Sb2S2Te [R-3m, no. 166], ultrathin sheet, 2-layer slab
functional: HSE06+D3
VBM depth below vacuum: 6.2 eV

Li3CeSb2 [P-3m1], (10-10) surface, 7.9 Å film
functional: r²SCAN
VBM depth below vacuum: 3.8 eV